r²SCAN+rVV10 gives the ligand transfer F* + NbCl5 → Cl* + NbFCl4, which hands Cl to a top Si atom (originally bonded to 3 O and 1 F) on (101) surface of α-cristobalite SiO2 with 4.9 F/nm² (1.63 nm² cell) (remark: this method missed its lab check on barriers; a higher saddle may lie on the way) an activation barrier (from the adsorbed state) of 1.05 eV, a transition-state energy (relative to the separated reactants) of 0.58 eV, a reverse barrier (from the adsorbed products) of 0.75 eV and an overall barrier (largest rise from any state to a later one, desorption included) of 1.05 eV.